{"formula": "rutile SnO2", "sg": "P42/mnm", "case": "F on O's site next to Ga on Sn's site, charge +1, spin 1/2, about Cs symmetry, nucleus: Sn with 6 O at 2.01 to 2.20 Å, 2.2 Å from the atom with the most spin", "xc": "HSE06", "remark": "the isotropic part lacks core polarization", "principal ¹¹⁹Sn hyperfine value (smallest in size) [MHz]": 94.9, "principal ¹¹⁹Sn hyperfine value (middle in size) [MHz]": 97.7, "principal ¹¹⁹Sn hyperfine value (largest in size) [MHz]": 111}